Calculated properties

Calculations on Cu [Fm-3m] with TPSS (remark: doubtful: it includes the strain energy of another functional's geometry) yield an energy relative to the P63/mmc structure of -3.34 meV/atom. Calculations on ε-InSe with PBE+D3 yield an energy relative to the P63/mmc structure of -0.83 meV/atom. Calculations on MgO with LDA yield an energy relative to the P63/mmc structure of -81.57 meV/atom. With PET-MAD-S 1.6 (machine-learned potential), we obtain for CuSe [Fm-3m] (remark: doubtful: it includes the strain energy of another functional's geometry) an energy relative to the P63/mmc structure of 91.87 meV/atom.